Calculated properties

At the ωB97M-V without VV10//ωB97X-D3(BJ) level, gaseous GeMe3(NHMe) (name: trimethyl(methylamino)germane) (remark: not checked against measurements) shows a static isotropic electronic polarizability α_iso of 13.5 Å3.
According to r2SCAN+rVV10, an Al atom (bonded to 3 N, and to Si of the surface) of intact adsorbed Al(NMe2)3 on clean Si(100)-p(2×2) with buckled dimers (coverage 0.85 × 10¹⁴ cm⁻²) has a distance from Al to its nearest bonded N neighbour of 1.80 Å, a d_max(Al–N) of 2.08 Å, an interatomic distance of the Al-Si bond (adsorbate to substrate) of 2.43 Å and a z coordinate relative to the highest non-hydrogen atom of the slab without adsorbate of 1.7 Å.
At the scalar-relativistic ωB97M-V level, the carbon–argon neutral-atom pair in isolation (lowest state found, E(AB) − E(A) − E(B)) (remark: not checked against measurements) shows an interatomic potential energy U(r) at r = 1.4 Å of 4.249 eV, an interatomic potential energy U(r) at r = 1.5 Å of 2.879 eV, an interatomic potential energy U(r) at r = 1.6 Å of 1.986 eV, an interatomic potential energy U(r) at r = 1.8 Å of 0.954 eV, an interatomic potential energy U(r) at r = 2 Å of 0.433 eV and an interatomic potential energy U(r) at r = 2.2 Å of 0.171 eV.
At the PBEsol on HSE06 geometries level, a vacancy of Mg next to interstitial H in MgO (Fm-3m) (charge +1, spin 1, about Cs symmetry, nucleus: O with 5 Mg at 2.12 to 2.23 Å, 2.96 Å from the atom with the most spin) (remark: HSE06, which gave the structure, may spread the hole too far) shows an isotropic part of the ¹⁷O hyperfine tensor of -9.67 MHz, a ¹⁷O anisotropic HFCC A_aniso (A∥ = A_iso + 2A_aniso) of -28.9 MHz, a quadrupolar coupling constant χ of oxygen-17 of -6.73 MHz and a Voronoi spin population of the atom of 0.434 electrons.
According to optB88-vdW//r2SCAN+rVV10, the reaction [C6H5N]H* + Ti(NMe2)4 → [C6H5N]Ti(NMe2)3* + HNMe2 (Ti(NMe2)4 = tetrakis(dimethylamido)titanium) at a full inhibitor layer of aniline (bound by aniline → C6H6N* + ½ H2; 1.9 per nm²) on Ru(0001) (clean surface) (surface cell area 1.57 nm²) (remark: not checked against measurements) has an ETS relative to the separated reactants of -0.44 eV, an activation barrier relative to the adsorbed state of 0.66 eV, a ΔEr for forming the adsorbed products from the non-interacting reactants of -1.18 eV and a reaction energy from the separated reactants to the separated products of -0.70 eV.
According to DFT-PBEsol, Al/Sb co-substituted rutile TiO₂ (2 Al and 2 Sb per 8 f.u., each replacing one Ti) (lowest arrangement found, stress-free, space group Cmmm, the ideal rutile cell's axes a ≤ b) (remark: not checked against measurements) has a cell length a of 4.585 Å, a b-axis lattice constant of 4.585 Å, a lattice parameter c of 2.959 Å, a unit-cell volume per formula unit (V/Z) of 31.10 Å3 and a largest cell-angle deviation Δθ_max from 90° of 0.1 deg.
At the r2SCAN + T-matrix and Boltzmann transport level, As replacing O (AsO) in bixbyite indium oxide (Ia3̄, No. 206) (off-centre As configuration, q = +1, n_def = 1 × 10^20 cm^-3, phonon–electron scattering omitted) (remark: this method missed its lab check on dopants that give free carriers) shows a mode-averaged phonon scattering rate at 0.5 THz due solely to defect-induced mass disorder of 0.0041 ns⁻¹, a mode-averaged phonon scattering rate at 1 THz due solely to defect-induced mass disorder of 0.067 ns⁻¹, a mode-averaged phonon scattering rate at 1.5 THz due solely to defect-induced mass disorder of 0.37 ns⁻¹, a mode-averaged phonon scattering rate at 2 THz due solely to defect-induced mass disorder of 1.4 ns⁻¹, a mode-averaged phonon scattering rate at 3 THz due solely to defect-induced mass disorder of 5.3 ns⁻¹ and a mode-averaged phonon scattering rate at 4 THz due solely to defect-induced mass disorder of 8.6 ns⁻¹.
At the r2SCAN+rVV10 level, Cu(111) with adsorbed CF₃I and no other surface species or termination layer (1.14 intact molecules per nm²) (remark: this method missed its lab check) shows an Ead (negative values indicate attraction to the surface) of -0.71 eV.